When Al5BN6 in P-62m, No. 189 is calculated with r2SCAN+rVV10, the K0 is 110 GPa.
We ran PBEsol on Cs-site Ba (Ba_Cs) in perovskite cesium cadmium fluoride (1 out of 8) and found that its unit-cell edge length a is 4.482 Å, its mean dopant-site bond length (CN = 12) is 2.932 Å and its ΔV/V (per-atom volumes) is 0.964 %.
We ran PET-OMat-S (machine-learned potential) on Zr-site Pb (Pb_Zr) in MoZrN2 in P3m1, No. 156 (1 out of 9) and found that its substitutional energy is 4.51 eV.
When the (11-20) facet of ordered Cd0.5Zn0.5Te in P3m1, No. 156 (thickness t = 11.0 Å) is calculated with LDA, the ionisation energy is 5.49 eV.
We ran r2SCAN on a neutral S vacancy (V_S) (site 3 of 5) in Sn2Hf2S7Te in Cm, No. 8 (supercell size: 24 atoms, reference: pure elements) and found that its ΔEf is 1.88 eV.
We ran PBEsol on the (010) facet of Pb2SnSiCGe3 in Amm2, No. 38 (thickness t = 12.4 Å) and found that its surface energy γ is 0.81 J/m2.
We ran PBE on the (010) facet of NiMnP in Pnma, No. 62 (thickness t = 5.2 Å) and found that its surface energy γ is 1.67 J/m2.
When the (10-10) surface of TiS in P63/mmc (11.3 Å film) is calculated with PBE+rVV10L, the DOS within ~0.2 eV of EF is 0.880 states/eV per atom.
We ran PBE on Ge5C3 in P-43m, No. 215 and found that its density ρ is 5.575 g/cm^3, its average nearest-neighbour interatomic distance is 2.107 Å, its unit-cell edge length a is 4.917 Å, its avg. distance from C to its 4 NNs is 2.080 Å and its avg. distance from Ge to its 4 NNs is 2.165 Å.
We ran LDA on a neutral Cd vacancy (site 2 of 2) in a sheet of Cd2AsPSe6 (30-atom cell) (remark: doubtful) and found that its electron work function is 6.00 eV.
When the (0001) facet of Mg2CaSb2 in P-3m1, No. 164 (thickness t = 14.9 Å) is calculated with PBE+D3(BJ) (remark: doubtful: it includes the strain energy of another functional's geometry), the surface energy γ is 0.75 J/m2.
We ran PBE on the (010) facet of Ge2SiN4 in P21/m, No. 11 (thickness t = 4.6 Å) and found that its average nearest-neighbour interatomic distance is 1.742 Å, its z_max − z_min of the slab's atomic positions is 3.736 Å and its min. internuclear distance is 1.630 Å.
When a neutral Mo vacancy (V_Mo) in RuMo in P-6m2, No. 187 (+1.6% biaxial (0001) strain, 36-atom supercell, Mo-rich conditions) is calculated with PBEsol, the ΔEf is 2.82 eV.
When Pt2GeSi in P21/m is calculated with PBEsol, the DOS within ~0.2 eV of EF is 0.264 states/eV per atom.
When a (110)-oriented slab of lead selenide (PbSe) (~9 Å thick, outermost Pb replaced by Mg) is calculated with PBEsol, the average nearest-neighbour interatomic distance is 2.684 Å, the height difference Δz between the highest and lowest atoms is 6.417 Å and the minimum distance d_min from a substitution site to any atom in the rest of the slab is 2.519 Å.
When the (001) facet of ordered Hf0.2Ti0.8N in Immm, No. 71 (thickness t = 7.6 Å) is calculated with PBE (remark: doubtful: it includes the strain energy of another functional's geometry), the surface energy γ is 2.67 J/m2.
When an atomically thin sheet of In6TeS5 is calculated with LDA (remark: doubtful), the ionisation energy is 6.50 eV.
When the (100) facet of Ga2InP2As in Imm2, No. 44 (thickness t = 8.1 Å) is calculated with PBE, the average nearest-neighbour interatomic distance is 2.415 Å, the z_max − z_min of the slab's atomic positions is 6.811 Å and the min. internuclear distance is 2.347 Å.
When a neutral Fe vacancy (V_Fe) in filled skutterudite Fe4LaP12 (34 atoms/cell) is calculated with LDA (remark: doubtful: the average over energy may be far from the value at the Fermi level itself, and can even change the other way), the DOS within ~0.4 eV of EF is 0.241 states/eV per atom.
When the (11-20) facet of Mg2AsI in R3m, No. 160 (thickness t = 11.2 Å) is calculated with PBE, the ionisation energy is 4.93 eV.
We ran SCAN on Sn2Pb3S5 in C2/m, No. 12 (remark: doubtful: the gap is so narrow that the bands may be crossed or inverted) and found that its calculated bandgap is 0.11 eV.
We ran SevenNet-l3i5 (machine-learned potential) on Pb2TeS in P4/mmm and found that its highest Γ-point phonon frequency of the simulation cell is 93.45 cm-1.
We ran revPBE+D3(BJ) on HgCdSTe in P3m1, No. 156 and found that its calculated occupied-unoccupied gap is 0.000 eV.
We ran PBE+D2 on CdI2-type nickel dioxide and found that its atomic volume is 9.8 Å³/atom.
We ran PBE+D3(BJ) on ZrHfBr6Cl2 in P1, No. 1 and found that its formation energy from the elements is -1.71 eV/atom.
When Pt3Te2 in I4/mmm, No. 139 is calculated with PBE+D3(BJ), the DOS within ~0.2 eV of EF is 0.408 states/eV per atom, the Voigt–Reuss–Hill shear modulus is 19.35 GPa, the polycrystalline Young's modulus (Hill) is 53.30 GPa, the C11 is 152.2 GPa, the C12 is 112.4 GPa and the C13 is 30.06 GPa.
When an atomically thin sheet of orthorhombic molybdenum(VI) oxide (1-layer-thick film) is calculated with vdW-DF2, the CBM effective mass is 0.64 m_0.
We ran PBE+D3 on the (010) facet of mohite (dicopper tin trisulfide) (thickness t = 17.2 Å) (remark: doubtful: it includes the strain energy of another functional's geometry) and found that its surface energy γ is 0.72 J/m2.
When the (001) facet of cubic zirconium carbide (thickness t = 9.4 Å) is calculated with PBE, the surface energy γ is 1.63 J/m2. As measured, ZrC (Fm-3m) has a mean surface energy of 0.9 J/m².
When the (10-10) facet of wurtzite zinc sulphide in P63mc, No. 186 (thickness t = 13.1 Å) is calculated with PBEsol, the electron affinity (EA) is 3.75 eV. Experimentally, ZnS (zincblende, F-43m) has an electron affinity of 3.9 eV.
We ran Buckingham (force field) on the (001) facet of rutile titanium dioxide in P42/mnm, No. 136 (thickness t = 5.8 Å) and found that its surface energy γ is 2.33 J/m2. Experimentally, TiO2 (rutile, P42/mnm) has a mean surface energy of 2.2 J/m² (anhydrous surface).
We ran HSE06@PBE on GeC7 in P-43m, No. 215 and found that its calculated widest gap in the density of states around EF is 3.460 eV and its calculated occupied-unoccupied gap is 3.460 eV.